Simulation summary

Q: What does DFT-PBEsol give for Si substituting for Sb (next to 6 Se) in a sheet of Sb2Se2Te (under -1.6% of biaxial strain in its plane, 25% Si) (remark: doubtful)?
A: The electron work function is 5.0 eV.

Q: What does DFT-PBE give for a (100) thin film of cobalt monoboride (CoB) (approx. thickness 8 Å, Mn instead of the outermost Co)?
A: The electron work function is 3.5 eV.

Task: estimate the DFT-PBEsol result for the (100) surface of RuNi3 in Pmmn, no. 59 (film 4.1 angstroms in thickness).
Answer: electron work function 5.3 eV

Task: estimate the DFT-PBE result for the (10-10) surface of LiCu2Cd in P6_3/mmc, no. 194 (film 7.3 angstroms in thickness).
Answer: electron work function 4.2 eV

Q: What does rVV10 give for the (110) surface of Cs2PdPt2Se4 in Fmmm, no. 69 (film 11.4 angstroms in thickness)?
A: The electron work function is 4.2 eV.

Q: What does DFT-PBE give for the (101) surface of Co2B in I4/mcm (8.1 Å film)?
A: The electron work function is 4.7 eV.

Task: estimate the DFT-r2SCAN result for the (010) surface of PtPdSi2 in Pmn2_1, no. 31 (film 16.7 angstroms in thickness).
Answer: electron work function 5.0 eV

Q: What does revPBE give for a neutral Sb-site vacancy (VSb) (site 3 of 3) in a sheet of ScSb3Se2Te4 (20-atom simulation cell) (remark: doubtful)?
A: The electron work function is 4.9 eV.